DFT results

At the AM05 level, LuNaS2 in R-3m (+3% (0001) biaxial strain) shows an E_strain of 14.12 meV per atom and a direction-averaged in-plane stress σ_ip (positive for tension) of 3.421 GPa.